Simulation summary

Within transition-state theory on optB88-vdW//r²SCAN+rVV10 (no better than guessing on published processes), the initial uptake of SiH4 with no inhibitor on clean Si(100)-p(2×2) with buckled dimers vs. amorphous Al2O3 with 7.2 OH/nm² (precursor supplied at 10 Pa) (remark: r2SCAN+rVV10 missed its lab check on sticking probabilities; first steps on ideal surfaces, not a film's selectivity; one patch of a glass that a learned potential made; the limits are for a further step that takes 1 s or no time; the slab has a lower form; this approach missed its lab check on selectivity; uptake on Al2O3 is rough) is found to have a lower limit of log10 of the uptake rate on bare Si over that on Al2O3 (600 °C) of 1.3 and a upper limit of log10 of the uptake rate on bare Si over that on Al2O3 (600 °C) of 2.4.